DFT results

[r2SCAN ΔSCF] silicon, Naᵢ–B_Si complex, charge 0, atom: Si with 1 B at 2.18 Å, 3 Si at 2.36 to 2.49 Å and 1 Na at 2.67 Å, 2.2 Å from the defect (remark: such values missed their lab check; one k-point can split like atoms by about 0.3 eV; the frozen core may make Si's shifts 10 to 20% too large): Si 2p core-level shift (CLS) referenced to the ideal bulk crystal = 0.07 eV, initial-state Si 2p binding-energy shift with respect to the pristine crystal = 0.09 eV, ΔE_B(Si 2p) due to final-state effects (vs. the pristine host) = -0.02 eV
[PBEsol ΔSCF on HSE06 geometries] SiO2 on 4H-SiC(11-20), mean line of the regular Si atoms inside the amorphous SiO2 in a stack (remark: one small model of the interface; the frozen core made Si's shifts 12% too large in test molecules; includes this model's interface dipole): ΔBE(Si 2p) vs. the 4H-SiC interior mean = 2.36 eV
[HSE06 ΔSCF] 1.5% biaxially compressed SiO₂/Si(001), Si atom (bonded to 1 H at 1.46 Å, 2 O at 1.62 to 1.76 Å and 1 Si at 2.31 Å; bonded to the added H; 0.2 Å into the Si from the interface) at interstitial H (charge +1; 0.5 Å into the amorphous SiO2 from the interface) in a stack (remark: atoms' shifts narrowly missed their lab check; one small model of the interface; includes a wider rearrangement of the stack; the frozen core made Si's shifts 12% too large in test molecules): Si 2p CLS vs. the same atom with the defect absent = 0.69 eV
[PBEsol ΔSCF on HSE06 geometries] HfO₂/SiO₂/Si(001), Si atom (bonded to 3 Si at 2.32 to 2.34 Å and 1 As at 2.38 Å; bonded to the added As; 2.0 Å into the Si from the Si/SiO2 interface at the channel's upper face) at a Si dangling bond (backed by two Si and one O) with As in place of the Si (charge 0; 0.5 Å into the Si from the Si/SiO2 interface at the channel's upper face) in a stack (remark: atoms' shifts narrowly missed their lab check; one small model of the interface; the frozen core made Si's shifts 12% too large in test molecules): ΔBE(Si 2p) vs. the interior mean of defect-free Si = -0.15 eV, Si 2p initial-state shift with respect to the average binding energy in the interior of the silicon without the defect = -0.24 eV, total minus initial-state Si 2p binding energy shift, both relative to the interior average of the defect-free Si = 0.09 eV